Simulation summary

Within DFT-PBEsol, ZrGeSb (P4/nmm) is found to have a DOS near E_F (about ±0.4 eV) of 0.357 states/eV per atom.
A 2D sheet of ordered Hf0.8Ti0.2Se2 (C2/m) (2 layers) was studied in r2SCAN+D3(BJ), where its conduction band minimum below the vacuum level equals 5.36 eV.
Li2TaNbO6 (R3) was studied in DFT-PBE (remark: doubtful: it includes the strain energy of another functional's geometry), where its excess enthalpy over a mechanical mixture of R-3 LiNbO3 and R-3 LiTaO3 equals 0.992 meV per atom.
Within DFT-PBEsol, the (100) surface of ordered Ga0.5Al0.5N (Pmn21) (9.5 Å film) is found to have a conduction band minimum below the vacuum level of 3.59 eV.
The (111) surface of diamond-cubic Ge (Fd-3m) (16.4 Å film, hydrogen-capped) was studied in DFT-PBE (remark: doubtful: the gap is so narrow that the bands may be crossed or inverted), where its calculated direct gap E_g,dir equals 0.132 eV.
The (001) surface of α-cristobalite-like CO2 (P41212) (9.9 Å film) was studied in WC, where its conduction band minimum below the vacuum level equals 3.60 eV.
Within DFT-r2SCAN, Hf2TiSnO8 (P2) (remark: doubtful) is found to have an orientationally averaged effective hole mass (harmonic average) of 4.088 m_e.
Within DFT-PBEsol, the (010) surface of ordered Zr0.5Ti0.5O2 (P21/m) (3.8 Å film) is found to have a conduction band minimum below the vacuum level of 3.54 eV.
A neutral C vacancy in rock-salt HfC (Fm-3m) (32-atom cell, C-rich) was studied in vdW-DF2 (remark: doubtful: it includes the strain energy of another functional's geometry), where its defect formation energy equals 1.68 eV.
Within DFT-PBEsol, MnFe2Ni3 (P2/m) is found to have an E_f of -0.01 eV atom⁻¹.
The (100) surface of Ni2InBi (Pmn21) (4.1 Å film) was studied in vdW-DF-cx, where its work function φ equals 3.93 eV.
InGaAlN3 (P3m1) was studied in DFT-PBE (remark: doubtful), where its low-frequency dielectric constant equals 11.9.